{"formula": "O-covered GaAs(110) at a coverage of 4.4 O atoms/nm², starting from the clean surface", "case": "removal of one surface atom as AsO(g), surface unit cell of 1.35 nm²", "xc": "r²SCAN+rVV10", "remark": "not checked against measurements; a rebuilt layer, which a real surface needn't reach; an upper bound", "removal energy (at the easiest site found, with any ligands taken from the surface) [eV]": 4.30}
{"formula": "initially clean Si(111)-(2×2) adatom–rest-atom surface after adsorption of 7.8 F atoms per nm²", "case": "removal of one surface atom as SiF4(g), surface unit cell of 1.53 nm²", "xc": "rev-vdW-DF2//r²SCAN+rVV10", "remark": "not checked against measurements; a rebuilt layer, which a real surface needn't reach; an upper bound", "removal energy (at the easiest site found, with any ligands taken from the surface) [eV]": 1.75}
{"formula": "Br-covered InP(110) at a coverage of 8.2 Br atoms/nm², starting from the clean surface", "case": "removal of one surface atom as InBr3(g), surface unit cell of 1.47 nm²", "xc": "rev-vdW-DF2//r²SCAN+rVV10", "remark": "not checked against measurements; a rebuilt layer, which a real surface needn't reach; an upper bound", "removal energy (at the easiest site found, with any ligands taken from the surface) [eV]": 3.13}
{"formula": "initially clean GaN(10-10) with 4.1 nm⁻² of N replaced, each by 3 Br", "case": "removal of one surface atom as GaBr3(g), surface unit cell of 0.99 nm²", "xc": "HSE06//r²SCAN+rVV10", "remark": "not checked against measurements; a rebuilt layer, which a real surface needn't reach; an upper bound", "removal energy (at the easiest site found, with any ligands taken from the surface) [eV]": 0.37}
{"formula": "fluorinated MgO(111) with 13.1 bridging F per nm² and 4.4 adsorbed HF per nm²", "case": "removal of one surface atom as MgF2(g), surface unit cell of 0.92 nm²", "xc": "RPBE//r²SCAN+rVV10", "remark": "not checked against measurements; a rebuilt layer, which a real surface needn't reach; an upper bound", "removal energy (at the easiest site found, with any ligands taken from the surface) [eV]": 3.92}
{"formula": "Ir(111)-(2×2)-O (0.25 ML O in fcc hollows) with 15.7 F per nm² adsorbed", "case": "removal of one surface atom as IrF6(g), surface unit cell of 1.02 nm²", "xc": "RPBE//r²SCAN+rVV10", "remark": "not checked against measurements; a rebuilt layer, which a real surface needn't reach; an upper bound", "removal energy (at the easiest site found, with any ligands taken from the surface) [eV]": 0.74}
{"formula": "Si0.5Ge0.5(100)-p(2×2) buckled dimers + 6.5 Cl/nm² (adsorbed on the bare surface)", "case": "removal of one surface atom as GeCl4(g), surface unit cell of 1.23 nm²", "xc": "HSE06//r²SCAN+rVV10", "remark": "not checked against measurements; an upper bound; one random arrangement of the alloy", "removal energy (at the easiest site found, with any ligands taken from the surface) [eV]": 6.33}
{"formula": "initially clean amorphous InGaZnO4 after adsorption of 6.0 HBr/nm²", "case": "removal of one surface atom as GaBr3(g), surface unit cell of 1.16 nm²", "xc": "r²SCAN+rVV10", "remark": "not checked against measurements; a rebuilt layer, which a real surface needn't reach; an upper bound; one patch of a glass that a learned potential made", "removal energy (at the easiest site found, with any ligands taken from the surface) [eV]": 2.93}
{"formula": "initially bare Ag(100), after adsorbing 6.0 F per nm²", "case": "removal of one surface atom as Ag(g), 1.33 nm² cell", "xc": "r²SCAN+rVV10", "remark": "not checked against measurements; an upper bound", "removal energy (at the easiest site found, with any ligands taken from the surface) [eV]": 3.60}
{"formula": "HCl-covered hexagonal La2O3(0001) (7.5 HCl per nm², starting from the bare surface)", "case": "removal of one surface atom as H2O(g), surface unit cell of 1.20 nm²", "xc": "rev-vdW-DF2//r²SCAN+rVV10", "remark": "not checked against measurements; a rebuilt layer, which a real surface needn't reach; an upper bound", "removal energy (at the easiest site found, with any ligands taken from the surface) [eV]": 1.68}
{"formula": "initially bare tetragonal SrTiO3(001), TiO2-ended, after replacing 5.0 O per nm² by 2 F each", "case": "removal of one surface atom as SrF2(g), 1.21 nm² cell", "xc": "r²SCAN+rVV10", "remark": "not checked against measurements; a rebuilt layer, which a real surface needn't reach; an upper bound; the slab may be too thin", "removal energy (at the easiest site found, with any ligands taken from the surface) [eV]": 6.19}
{"formula": "initially bare cubic TaN(100), after replacing 7.8 N per nm² by 3 F each", "case": "removal of one surface atom as TaF5(g), 0.77 nm² cell", "xc": "rev-vdW-DF2//r²SCAN+rVV10", "remark": "not checked against measurements; a rebuilt layer, which a real surface needn't reach; an upper bound; r2SCAN+rVV10's magnetism here may be an artefact; the slab may be too thin; the starting surface has a lower form", "removal energy (at the easiest site found, with any ligands taken from the surface) [eV]": 5.15}
{"formula": "initially bare W(110), after adsorbing 4.7 I per nm²", "case": "removal of one surface atom as WI4(g), 0.85 nm² cell", "xc": "r²SCAN+rVV10", "remark": "not checked against measurements; an upper bound", "removal energy (at the easiest site found, with any ligands taken from the surface) [eV]": 12.32}
{"formula": "Nb(110) slab, initially bare, with N surface coverage of 13.0 atoms per square nanometre", "case": "removal of one surface atom as Nb(g), surface unit cell of 0.92 nm²", "xc": "rev-vdW-DF2//r²SCAN+rVV10", "remark": "not checked against measurements; a rebuilt layer, which a real surface needn't reach; an upper bound", "removal energy (at the easiest site found, with any ligands taken from the surface) [eV]": 8.76}
{"formula": "initially bare ZrN(100), after adsorbing 9.5 H per nm²", "case": "removal of one surface atom as Zr(g), 0.84 nm² cell", "xc": "r²SCAN+rVV10", "remark": "not checked against measurements; an upper bound", "removal energy (at the easiest site found, with any ligands taken from the surface) [eV]": 10.47}
{"formula": "Ru(10-10) slab, initially bare, with Cl surface coverage of 6.5 atoms per square nanometre", "case": "removal of one surface atom as RuCl3(g), surface unit cell of 0.92 nm²", "xc": "rev-vdW-DF2//r²SCAN+rVV10", "remark": "not checked against measurements; an upper bound; r2SCAN+rVV10's magnetism here may be an artefact", "removal energy (at the easiest site found, with any ligands taken from the surface) [eV]": 8.36}